r2SCAN+rVV10 gives Nd5Bi3 (P6_3/mcm, no. 193) a bulk elastic modulus of 61 GPa.
DFT-r2SCAN predicts that AgPtRhO4 (Imma, no. 74) has a cell volume per atom of 13 Å³ per atom.
DFT-r2SCAN predicts that Mg3Al2B10 (P6/mmm, no. 191) has a cell volume per atom of 9 Å³ per atom.
anisotropic Eliashberg theory in r2SCAN predicts that Y2PaRu2 (Immm, no. 71) has an anisotropic Eliashberg Tc (r2SCAN) of 6.4 K.
DFT-r2SCAN predicts that KNbMo2Si6N12 (R32, no. 155) has a r2SCAN-BTE phonon thermal conductivity at 300 K, maximised over all directions of 92.34 W/(m·K).
DFT-r2SCAN predicts that a (010) slab of ZrSnO4 (Cmmm, no. 65) has a γ_surf of 1.1 J m-2.
derived from harmonic phonons (r2SCAN+U, with PBEsol+U's Born charges) predicts that Li3CrF6 (P2_1/c, no. 14) has a harmonic volumetric heat capacity at 298 K (r2SCAN+U) of 3.49 MJ/(m³·K).
DFT-HSE06 gives CoIrSb5As (C2/m, no. 12) a calculated energy gap of 0.3 eV.
DFT-r2SCAN gives a (101) slab of Fe3Ni (P4/mmm, no. 123) a γ_surf of 2.5 J m-2.
r2SCANh gives HfGeO4 (Cmcm) a net spin moment of 0.0 μ_B/atom.
r2SCANh gives Cs2LiTaO4 (Fddd, no. 70) an optical dielectric constant of 2.64, a frequency of the lowest Γ-point optical mode of -25 cm-1 and a highest Γ-point phonon frequency including LO–TO splitting of 851 cm-1.
Slack's formula on r2SCAN's elastic constants gives AlSiCN (P3m1, no. 156) a Slack-model lattice thermal conductivity κL at 300 K of 126.9 W/(m·K).
DFT-r2SCAN predicts that Nb6GaGe (Pm-3, no. 200) has an elastic shear modulus of 56 GPa and a tensile modulus of 152 GPa.
DFT-r2SCAN gives Bi2TeS2 (Pnma, no. 62) a calculated energy gap of 1.0 eV.
DFT-r2SCAN gives KY2CCl2 (P6_3/mmc, no. 194) a root-mean-square band velocity at EF of 4.85 10⁵ m/s, an unscreened plasma frequency along a of 3.45 eV, an unscreened plasma frequency along b of 3.45 eV and a plasma energy along the c direction of 0.80 eV.
DFT-r2SCAN gives AlTi4Si2N8 (P6_3mc, no. 186) a formation energy per atom of -1.6 eV atom⁻¹.